Calculated properties

Calculations on the reaction Ni(acac)2* → Ni(acac)* + acac* on Al/Ni-terminated NiAl(110) precovered with 21.9 Ni per nm² (1.64 nm² cell, acac: acetylacetonate) with RPBE//rev-vdW-DF2 (remark: may include the slab's own magnetism; only an estimate, as no saddle converged; it binds differently on the clean surface; the clean surface's value is doubtful) yield a transition-state energy relative to that on the clean surface, both referenced to the gas phase of -0.35 eV.

Calculations on indium replacing gallium complexed with fluorine replacing nitrogen in wurtzite gallium nitride (P6$_{3}$mc, hexagonal) (charge +1, spin 1/2, about Cs symmetry, nucleus: F with 3 Ga at 2.06 to 2.10 Å, part of the defect, 2.56 Å from the atom with the most spin) with PBEsol on HSE06 geometries (remark: this charge is never the stable one; in a test radical the isotropic part was over 25% off the all-electron value) yield an a$_{iso}$(¹⁹F) of 1470 MHz and a ¹⁹F dipolar hyperfine coupling T (A∥ = A$_{iso}$ + 2T) of 99.8 MHz.

Calculations on an aluminum monovacancy complexed with carbon replacing nitrogen in 2H-aluminum nitride (net magnetization 1 μB (q = -1), 0 μB (q = -2)) with DFT (r2SCAN) (remark: one charge is never the lowest (negative U); such values missed their lab check) yield a relaxation energy in charge state -1, from the equilibrium geometry of charge state -2 of 0.47 eV, a S (q = -1, from the q = -2 geometry) of 6.8, an effective vibrational quantum ħΩ at charge -1 along the generalized coordinate Q between charge states -1 and -2 of 54 meV, a relaxation energy in charge state -2, from the equilibrium geometry of charge state -1 of 0.54 eV, a S (q = -2, from the q = -1 geometry) of 7.3 and an effective vibrational quantum ħΩ at charge -2 along the generalized coordinate Q between charge states -1 and -2 of 60 meV.

With r²SCAN on HSE06 geometries, we obtain for interstitial copper complexed with zirconium replacing silicon in α-quartz silica (P3$_{2}$21, trigonal) (charge +2, spin 1/2, about C1 symmetry, nucleus: O with 2 Si at 1.68 Å and 1 Cu at 1.92 Å, 1.92 Å from the atom with the most spin) a ¹⁷O quadrupolar coupling constant C$_{Q}$ of 5.24 MHz and a spin-up minus spin-down electron count in the atom's Voronoi cell of 0.055 electrons.

With DD-r²SCAN, we obtain for titanium replacing tungsten in 2H-tungsten diselenide (P6$_{3}$/mmc, hexagonal) (net magnetization 0 μB (q = 0), 1 μB (q = -1)) (remark: the spin is unsure) an ε(0/-) − E$_{v}$ of 0.22 eV and an E$_{c}$ − ε(0/-) of 1.22 eV.

Calculations on thermal-mode ALD Mo on Mo(111) (precursor: MoO$_{2}$Cl$_{2}$, co-reactant: CH$_{3}$OH) (doses: 10 Pa for 2 s then 100 Pa for 10 s, with 5 s purges) with a mean-field microkinetic model on rev-vdW-DF2 (worse than guessing on published processes) (remark: this model missed its lab check; no growth of Mo, with solid MoO2 favoured; that may be false, as this functional puts deposition too far uphill) yield a net GPC (Mo, 200 °C) of 0.10 atoms/nm².

With hybrid DFT (HSE06), we obtain for interstitial nitrogen complexed with tin on a lattice site in diamond cubic silicon (net spin moment: 1 μB for charge 0, 0 μB for charge -1, metastable defect configuration for charge 0) (remark: such barriers missed their lab check, and real ones can be far lower) a classical electron-capture energy barrier from the crossing of the configuration-coordinate curves, initial charge 0 of 0.01 eV, a Marcus barrier for electron capture in charge state 0 of 0.01 eV and a non-radiative hole-capture barrier by Marcus theory, starting from charge state -1 of 0.77 eV.

Calculations on the reaction O-GaCl2* + H2O → O-GaCl(OH)* + HCl (co-reactant's ligand exchange; following O-H* + GaCl3 → O-GaCl2* + HCl; the grafted Ga is bonded to one O and one OH of the surface) on hydroxylated wurtzite ZnO(0001) (5.6 bridging OH nm⁻²) (surface cell area 1.08 nm²) with RPBE//r²SCAN+rVV10 (remark: r2SCAN+rVV10 missed its lab check on barriers; the barrier may be largely the molecule's release from another site; the polar slab has an unscreened field; the products lie above the transition state; the reference surface relaxed to a lower form; the saddle covers only part of the step) yield an activation barrier from the adsorbed state of 1.25 eV and a ΔE$_{TS}$ with reactants at infinite separation as reference of 0.60 eV.

Calculations on the aqueous cleavage of the Ge-Ge bond of GeH2(GeH3)-GeH3 (a cluster model of germanium) by F⁻ (4 further explicit waters, etchant at 1 mol/L, direct path with no adduct) with ωB97M-V/C-PCM//B3LYP-D4 (remark: this method missed its lab check; ωB97M-V's barriers for Ge and SiGe are far above those from measured etch rates) yield a Gibbs free energy barrier at 25 °C (largest rise from the reactants or any preceding minimum) of 144.6 kJ mol⁻¹ and a log10(k$_{Eyring}$/s⁻¹) per bond at 25 °C with 1 mol/L etchant of -12.5.

With DFT (r2SCAN), we obtain for interstitial carbon complexed with arsenic on a lattice site in cubic diamond (carbon) (charge +2, C1 but nearly Cs symmetry, local vibrational mode: the 2nd highest of 3 found about its light atoms) a harmonic frequency of 1649 1/cm, a vibrational frequency in the harmonic approximation with the defect's C labelled as ¹³C rather than ¹²C of 1619 1/cm and a harmonic frequency with one ¹²C atom 1.35 Å from the defect's C replaced by ¹³C of 1631 1/cm.

Calculations on hydrogen interstitial (H_i) in amorphous In-Ga oxide with In:Ga = 1:2 (structure 8, 180 atoms per cell) with HISS + transition-state theory with r²SCAN prefactors (remark: a learned potential made the glass; the activation energy is too high, to judge by measurements) yield a log₁₀(D / cm² s⁻¹) in charge state +1 at 100 °C of -25.1, a log₁₀(D / cm² s⁻¹) in charge state +1 at 200 °C of -19.9, a log₁₀(D / cm² s⁻¹) in charge state +1 at 300 °C of -16.5 and a log₁₀(D / cm² s⁻¹) in charge state +1 at 400 °C of -14.1.

With LAK on r²SCAN geometries, we obtain for an O atom (bonded to 2 In and 1 Zn; 2.78 Å from the defect) at an O vacancy holding one H (charge -1; as H on metal; the missing O was bonded to 3 In; nearest metals In at 1.9 Å, In at 2.0 Å, In at 3.4 Å, In at 3.5 Å and Zn at 3.5 Å) in In-Zn-O in the amorphous phase (In:Zn at. ratio 5:1) (remark: such values missed their lab check; a learned potential made the glass; it may ionize in a larger cell; metals trap two of the electrons, and in HSE06 such forms are almost never as stable as charge +1) a nuclear quadrupole coupling constant C_Q of ¹⁷O of 4.15 MHz.

With RPBE, we obtain for Fe_5 cluster on the clean W-terminated WC(0001) surface (lowest total energy among the structures sampled, no cluster-surface reaction) (remark: the same calculation in r2SCAN+rVV10 missed its lab check) an energy released per atom when isolated adatoms aggregate into the cluster (positive if exothermic) of 0.23 eV, a binding energy of one atom to the rest of the adsorbed cluster, relative to an isolated adatom (positive if bound) of 0.37 eV, a formation energy per atom with respect to bulk metal of 0.33 eV, an E$_{b}$/n relative to isolated gas-phase atoms (positive = bound) of 3.94 eV and an energy cost of dividing into two surface-bound clusters with 3 and 2 atoms of 0.52 eV.

With r²SCAN+rVV10, we obtain for a shorted capacitor of polar (Pca21) Hf0.5Zr0.5O2 (111) between Pt(111) electrodes (6 cation planes thick, ordered alloy, fcc Pt strained to fit the film, abrupt single-domain model, polarization counted from cubic fluorite, with 1 O added for each outermost cation at its top interface, polarized toward the top interface, planes counted from the interface that the polarization points away from) (remark: not checked against measurements; an electrode reconstructed) an out-of-plane polar cation–anion displacement in cation layer 1 of 0.16 angstrom, an out-of-plane polar cation–anion displacement in cation layer 2 of 0.20 angstrom, an out-of-plane polar cation–anion displacement in cation layer 3 of 0.20 angstrom, an out-of-plane polar cation–anion displacement in cation layer 4 of 0.20 angstrom, an out-of-plane polar cation–anion displacement in cation layer 5 of 0.20 angstrom and an out-of-plane polar cation–anion displacement in cation layer 6 of 0.23 angstrom.

Calculations on interstitial oxygen complexed with aluminum replacing lanthanum in hexagonal lanthana (P$\bar{3}$m1, trigonal) (charge +1, spin 1/2, about C1 symmetry, nucleus: O with 1 O at 1.34 Å and 3 La at 2.57 to 3.18 Å, part of the defect and with the most spin) with r²SCAN on HSE06 geometries (remark: in a test radical the isotropic part was over 25% off the all-electron value) yield an isotropic ¹⁷O hyperfine constant A$_{iso}$ of -74.9 MHz and a ¹⁷O anisotropic HFCC A$_{aniso}$ (A∥ = A$_{iso}$ + 2A_aniso) of -91.8 MHz.

With rev-vdW-DF2, we obtain for the Mn cluster of 3 atoms on β-Si$_{3}$N$_{4}$(10$\bar{1}$0) carrying 4.5 NH$_{2}$/nm² and 4.5 NH/nm² (lowest total energy among the structures sampled, no cluster-surface reaction) (remark: the same calculation in r2SCAN+rVV10 missed its lab check; may include a change of the surface itself) an energy released per atom when isolated adatoms aggregate into the cluster (positive if exothermic) of 0.72 eV, a binding energy of one atom to the rest of the adsorbed cluster, relative to an isolated adatom (positive if bound) of 1.33 eV and an E$_{b}$/n relative to isolated gas-phase atoms (positive = bound) of 1.34 eV.